| compound | system | theory | remark | electron barrier shift (positive for an increase in effective work function) [eV] |
|---|---|---|---|---|
| Al on Ti's site in a stack of amorphous SiO2 between TiN(001) electrodes with 1.7 more O per nm² | in the electrode's outer plane at interface 1, at a site bonded to 5 N, 8.6×10¹³ per cm² | PBEsol | one site in one model; only its sign was checked against measurements | 0.00 |
| Ti vacancy in a stack of monoclinic HfO2(010) between TiN(001) electrodes with 3.7 more O per nm² | 4.2 Å inside the electrode from interface 1, at a site bonded to 6 N, 9.4×10¹³ per cm² | r²SCAN | one site in one model; only its sign was checked against measurements | 0.00 |
| O on N's site in a stack of monoclinic ZrO2(010) between TiN(001) electrodes | 4.2 Å inside the electrode from interface 1, at a site bonded to 6 Ti, 9.2×10¹³ per cm² | r²SCAN | one site in one model; only its sign was checked against measurements | 0.02 |
| Si on Ti's site in a stack of monoclinic HfO2(001) between Ti3AlC(001) electrodes | in the electrode's outer plane at interface 1, at a site bonded to 4 Al + 1 C + 1 O, 7.5×10¹³ per cm² | r²SCAN | one site in one model; includes another atom's leaving its site; only its sign was checked against measurements | 0.07 |